ScRuZn4 [F-43m] | r²SCAN | calculated band gap Eg 0.00 eV
Sc3CoAl [C2/m] | r²SCAN | mean Bader atomic volume of scandium 14.7 Å³ | mean Bader atomic volume of cobalt 29.1 Å³ | mean Bader atomic volume of aluminum 22.3 Å³
Pu2SiO5 [C2/c] | r2SCAN+U | plutonium 6d occupation number per atom 1.1 | occupied Pu 6d band center relative to the valence band maximum -4.98 eV | plutonium 5f occupation number per atom 5.2 | occupied Pu 5f band center relative to the valence band maximum -0.73 eV | silicon 3p occupation number per atom 0.9 | occupied Si 3p band center relative to the valence band maximum -6.41 eV
EuNiIn4 [Cmcm] | r²SCAN | europium 5d occupation number per atom 1.9 | barycentre of the filled part of the Eu 5d band referenced to the Fermi energy -2.68 eV | europium 4f occupation number per atom 6.8 | barycentre of the filled part of the Eu 4f band referenced to the Fermi energy -0.45 eV | nickel 3d occupation number per atom 8.9 | barycentre of the filled part of the Ni 3d band referenced to the Fermi energy -1.77 eV